DFT results

1. Li2CoCrO4 (space group Imma): PBE+U net magnetic moment μ 0.00 μ_B/atom
2. 3C-AlN, (001)-plane biaxial strain: -1.6%: PBE strain energy 4.885 meV atom⁻¹, avg. in-plane stress (+ = tension) -4.698 GPa